Task: estimate the GW (G0W0@r2SCAN) result for ZrPbAl2O6 (R3, rhombohedral).
Answer: calculated band gap 5.06 eV

Task: estimate the PBEsol+DMFT result for Cu11Co (C2/m, monoclinic).
Answer: calculated band gap 0.00 eV

Task: estimate the r2SCAN result for InCu2 (Pnma, orthorhombic).
Answer: calculated band gap 0.00 eV

Task: estimate the GW (G0W0@r2SCAN) result for C18F12 (C2/c).
Answer: calculated band gap 4.56 eV

Task: estimate the HSEsol result for AgRaSF (P4/nmm, tetragonal).
Answer: calculated band gap 2.14 eV

Q: What does r2SCAN+D3(BJ) give for Re3S2Se2Te2 (P3m1)?
A: The calculated band gap is 0.00 eV.

Task: estimate the HSE12s result for L10 IrNb.
Answer: calculated band gap 0.00 eV
When IrNb (phase not stated) is measured, the band gap is 0 eV (a metal, no gap).

Task: estimate the HSE06 result for In5AlP5Sb (Pmm2) (-2% uniaxial strain along [100]).
Answer: calculated band gap 0.82 eV